Simulation summary

Crystal & Symmetry & System & Theory & Upper cut-off frequency enclosing 50% of the integrated spectral thermal conductivity κ(ω) [1/cm] & Upper cut-off frequency enclosing 90% of the integrated spectral thermal conductivity κ(ω) [1/cm] \\
\hline
Gd₇YO₁₂ & I2₁2₁2₁, no. 24 & 600 K & DFT (r2SCAN) & 45 & 94 \\
SrIr2P2 & P3221 & at 300 K & DFT (r2SCAN) & 50 & 101 \\
Ni3(AsO4)2 & P-1 & at 600 K & r2SCAN+U & 81 & 237 \\
β-CsBiS₂ & - & 300 K & r2SCAN+rVV10 & 22 & 164 \\
arsenopyrite-type RuSbTe & P21/c & at 600 K & DFT (r2SCAN) & 67 & 139 \\
KZnB3O6 & P-1 & at 300 K & DFT (r2SCAN) & 49 & 139 \\
BaCu2GeS4 & P3121 & at 300 K & DFT (r2SCAN) & 34 & 56 \\
perovskite SmCrO₃ & - & 300 K & r2SCAN+U & 63 & 223 \\